Q: What does r²SCAN molecular dynamics give for one impact of a neutral 4 eV Xe atom on bare Pt(111) (incident at 45° from the normal, on a line that passes 0.88 Å from Pt at the top and 1.29 Å from Pt at the top, slab at 0 K, depths below the host's highest atom, negative above it) (remark: one trajectory, not a mean)?
A: The distance from the projectile to its nearest atom (at 149.2 fs) is 2.29 Å, the distance from the projectile to its nearest atom (at 179.2 fs) is 2.53 Å, the distance from the projectile to its nearest atom (at 215.2 fs) is 3.08 Å, the distance from the projectile to its nearest atom (at 251.2 fs) is 3.54 Å, the distance from the projectile to its nearest atom (at 323.2 fs) is 4.15 Å and the distance from the projectile to its nearest atom (at 359.2 fs) is 4.54 Å.

Task: estimate the r²SCAN molecular dynamics result for one impact of a neutral 8 eV He atom on bare W(100) (incident along the normal, on a line that passes 1.36 Å from W at the top and 1.23 Å from W 1.5 Å below the top, slab at 0 K, depths below the host's highest atom, negative above it) (remark: one trajectory, not a mean).
Answer: distance from the projectile to its nearest atom (at 0.7 fs) 3.50 Å, distance from the projectile to its nearest atom (at 4 fs) 2.91 Å, distance from the projectile to its nearest atom (at 7.3 fs) 2.35 Å, distance from the projectile to its nearest atom (at 10.8 fs) 1.86 Å, distance from the projectile to its nearest atom (at 14.6 fs) 1.53 Å and distance from the projectile to its nearest atom (at 19.1 fs) 1.70 Å

Q: What does r²SCAN molecular dynamics give for one impact of a neutral 50 eV Ar atom on clean Si(100)-p(2×2) with buckled dimers (incident at 30° from the normal, on a line that passes 0.40 Å from Si 0.7 Å below the top and 1.33 Å from Si 1.4 Å below the top, slab at 0 K, depths below the host's highest atom, negative above it) (remark: one trajectory, not a mean)?
A: The distance from the projectile to its nearest atom (at 0.8 fs) is 3.81 Å, the distance from the projectile to its nearest atom (at 5 fs) is 3.52 Å, the distance from the projectile to its nearest atom (at 9.2 fs) is 3.20 Å, the distance from the projectile to its nearest atom (at 13.4 fs) is 2.56 Å, the distance from the projectile to its nearest atom (at 17.6 fs) is 1.93 Å and the distance from the projectile to its nearest atom (at 22.2 fs) is 1.40 Å.